Within GFN1-xTB (tight binding), InAl3BAs5 [R3m] is found to have a wavenumber of the lowest-lying optical phonon at the Brillouin zone centre (negative if imaginary) of -27.48 cm⁻¹.